We ran HSE06 on Ag2InGaTe4 (I-4) (at 4 GPa) and found that its lowest zone-centre optic mode frequency (negative when imaginary) is 20.14 cm^-1.
We ran PBEsol on Be4CdS4Se (I-4m2) (remark: without LO-TO splitting) and found that its highest Γ-point phonon frequency is 625 cm^-1.
We ran HSE06+BSE on AgCl2Cs (R-3m) and found that its binding energy of the lowest Q = 0 exciton is 2.644 eV, its excitation energy of the lowest-lying bright excitonic state is 4.050 eV and its n(589 nm) with excitonic effects is 1.643.
We ran optB88-vdW on NbMoN2 (Pnnm) and found that its DOS within ~0.2 eV of EF is 0.450 states/eV per atom.